Computed values

* Ca$_{2}$ZnO$_{3}$ [Cmc2$_{1}$], at 300 K: DFT-r2SCAN median group velocity v$_{g}$ of the heat carriers in the direction of maximum thermal conductivity 3.0 km s⁻¹, median relaxation time τ of the heat carriers in the direction of maximum thermal conductivity 11 ps